r2SCAN meta-GGA predicts that AlZr4N3 in P63/mmc, No. 194 has a net magnetic moment μ of 0.00 μB/atom.
PBE0 predicts that CaCrO4·H2O in Pbca, No. 61 has a net magnetic moment μ of 0.00 μB/atom.
r²SCAN+rVV10 predicts that BaInPb in P63/mmc, No. 194 has a net magnetic moment μ of 0.00 μB/atom.
r2SCAN meta-GGA gives CaFe2O6 in P-31m, No. 162 a net magnetic moment μ of 0.00 μB/atom.
r2SCAN meta-GGA predicts that Sc3Hf2Si4 in Pnma, No. 62 has a net magnetic moment μ of 0.00 μB/atom.
r2SCAN meta-GGA predicts that Mn4Fe3Al in Immm, No. 71 has a net magnetic moment μ of 0.00 μB/atom.
r2SCAN meta-GGA predicts that Ta2BS in P63/mmc, No. 194 has a net magnetic moment μ of 0.00 μB/atom.
r²SCAN+rVV10 predicts that Zn8Te7S in F-43m has a net magnetic moment μ of 0.00 μB/atom.
r2SCAN meta-GGA gives SmRhIn2 in Cmcm, No. 63 (remark: 4f moments left out) a net magnetic moment μ of 0.00 μB/atom.
r²SCAN+D4 predicts that anti-CdCl2-type diyttrium carbide has a net magnetic moment μ of 0.10 μB/atom.
r2SCAN meta-GGA predicts that Sr3Cu2O6 in I4/mmm has a net magnetic moment μ of 0.00 μB/atom.
r²SCAN0 gives Cs24Pr7CrO24 in Cm, No. 8 (remark: 4f moments left out; the magnetic order is undecided) a net magnetic moment μ of 0.02 μB/atom.
r2SCAN meta-GGA predicts that Y2Ta3Si4 in P21/c has a net magnetic moment μ of 0.00 μB/atom.
r2SCAN meta-GGA predicts that Sm3Pd7Ga4 in Immm (remark: 4f moments left out) has a net magnetic moment μ of 0.00 μB/atom.
r²SCAN+rVV10 gives CuI3 in P2/c, No. 13 a net magnetic moment μ of 0.00 μB/atom.
r²SCAN+U predicts that SrMnO2I in Cmcm has a net magnetic moment μ of 0.00 μB/atom.
r²SCAN+rVV10 gives iron orthoniobate in C2/m, No. 12 a net magnetic moment μ of 0.00 μB/atom.
r²SCAN+rVV10 predicts that LaOS in Cmce, No. 64 has a net magnetic moment μ of 0.00 μB/atom.
r²SCAN+rVV10 gives Ra4SnSiS8 in Pmc21, No. 26 a net magnetic moment μ of 0.00 μB/atom.
HSE06+D3 gives chalcopyrite cadmium silicon arsenide a net magnetic moment μ of 0.00 μB/atom.
HSE06 hybrid DFT gives Zn5SeS4 in I-4m2 a net magnetic moment μ of 0.00 μB/atom.
HSEsol predicts that MgCd2ZnTe4 in I-4 has a net magnetic moment μ of 0.00 μB/atom.
r2SCAN meta-GGA gives LiBaAs in P-6m2 a net magnetic moment μ of 0.00 μB/atom.
r2SCAN meta-GGA predicts that TaV2W2Si10 in C2 has a net magnetic moment μ of 0.00 μB/atom.
r²SCAN+rVV10 predicts that Hf2Al3 in Fdd2, No. 43 has a net magnetic moment μ of 0.00 μB/atom.
r2SCAN meta-GGA predicts that Lu16TaV15O64 in I-4m2, No. 119 has a net magnetic moment μ of 0.00 μB/atom.
r2SCAN meta-GGA predicts that Sr2InN in Cmcm has a net magnetic moment μ of 0.00 μB/atom.
r2SCAN meta-GGA predicts that Ni3O4 in Fd-3m has a net magnetic moment μ of 0.00 μB/atom.
DFT (PBEsol) gives CuPSe in Pnma, No. 62 a net magnetic moment μ of 0.00 μB/atom.
r2SCAN meta-GGA gives SrNiGa3 in I4mm, No. 107 a net magnetic moment μ of 0.00 μB/atom.
HSE06 hybrid DFT predicts that Li3BN2 in P42/mnm has a net magnetic moment μ of 0.00 μB/atom.
HSE06 hybrid DFT predicts that BaSnSi3O9 in P-6c2 has a net magnetic moment μ of 0.00 μB/atom.